We ran r2SCAN on the 24 Ga atoms in amorphous InGaZnO4 of low density (4.75 g/cm³) (defect-free, quenched sample 8) (remark: not checked against measurements; a learned potential made the glass) and found that its σ of the initial-state Ga 1s CLS over atoms is 0.22 eV, its lowest initial-state Ga 1s BE shift relative to the site average is -0.46 eV and its largest upward shift of the Ga 1s core-level binding energy from its site-averaged value (initial-state model) is 0.37 eV.